Ca₃La₂Rh₂ (C2/m)
functional: DFT-r2SCAN
unscreened intraband plasma energy: 2.19 eV
minimum unscreened ħω_p over polarizations: 2.00 eV
energy of the lowest-lying plasmon: 9.38 eV
−Re(ε)/Im(ε) at a wavelength of 633 nm: 0.02
solar absorptivity of the opaque material: 45 %
fraction of daylight transmitted by a 10-nm-thick film: 32 %

Ca₂LaSn (P4/mmm)
functional: DFT-r2SCAN
unscreened intraband plasma energy: 2.82 eV
minimum unscreened ħω_p over polarizations: 2.41 eV
energy of the lowest-lying plasmon: 11.11 eV
solar absorptivity of the opaque material: 52 %
fraction of daylight transmitted by a 10-nm-thick film: 29 %
hyperbolic bandwidth: 0.00 eV

Ti₂AuAl₃ (R3̄m)
functional: DFT-r2SCAN
unscreened intraband plasma energy: 3.67 eV
minimum unscreened ħω_p over polarizations: 3.56 eV
energy of the lowest-lying plasmon: 16.82 eV
solar absorptivity of the opaque material: 45 %
fraction of daylight transmitted by a 10-nm-thick film: 27 %
hyperbolic bandwidth: 0.00 eV

ScNb₅ (Cmmm)
functional: DFT-r2SCAN
unscreened intraband plasma energy: 5.28 eV
minimum unscreened ħω_p over polarizations: 4.68 eV
energy of the lowest-lying plasmon: 10.20 eV
−Re(ε)/Im(ε) at a wavelength of 633 nm: 0.62
solar absorptivity of the opaque material: 31 %
fraction of daylight transmitted by a 10-nm-thick film: 28 %

Mg₅RhAu₂In₂ (P4/mbm)
functional: DFT-r2SCAN
unscreened intraband plasma energy: 5.77 eV
energy of the lowest-lying plasmon: 10.25 eV
−Re(ε)/Im(ε) at a wavelength of 633 nm: 1.0
solar absorptivity of the opaque material: 21 %
fraction of daylight transmitted by a 10-nm-thick film: 23 %
hyperbolic bandwidth: 0.00 eV

LaInGa (Imma)
functional: DFT-r2SCAN
unscreened intraband plasma energy: 3.64 eV
minimum unscreened ħω_p over polarizations: 3.03 eV
energy of the lowest-lying plasmon: 12.23 eV
solar absorptivity of the opaque material: 50 %
fraction of daylight transmitted by a 10-nm-thick film: 30 %
hyperbolic bandwidth: 0.00 eV

CaAu₂P (Cm)
functional: DFT-r2SCAN
unscreened intraband plasma energy: 3.48 eV
minimum unscreened ħω_p over polarizations: 2.69 eV
energy of the lowest-lying plasmon: 11.64 eV
solar absorptivity of the opaque material: 61 %
fraction of daylight transmitted by a 10-nm-thick film: 49 %
hyperbolic bandwidth: 0.07 eV

MgCoRhGa (F-43m)
functional: DFT-r2SCAN
unscreened intraband plasma energy: 4.69 eV
energy of the lowest-lying plasmon: 16.37 eV
−Re(ε)/Im(ε) at a wavelength of 633 nm: 0.45
solar absorptivity of the opaque material: 38 %
fraction of daylight transmitted by a 10-nm-thick film: 27 %
average interband contribution to Im(ε) in the 800–2500 nm range: 31